Computed values

compound	space group	theory	mean ε2 over 800–2500 nm (interband only, no Drude term)
hexagonal Y₃IrIn₅	P6̄2m	r2SCAN	25
tetragonal MgPdAu₂	P4/mmm	r2SCAN	33